{"compound": "C6H10O6", "space_group": "C2", "system": "at 6 gigapascals", "method": "HSE06+D3", "lattice constant a [Å]": 14.35, "lattice constant b [Å]": 3.848, "lattice constant c [Å]": 6.468, "density [g/cm³]": 1.857, "mean distance to the nearest neighbour [Å]": 1.131, "shortest distance from H to its first shell of neighbours [Å]": 1.029}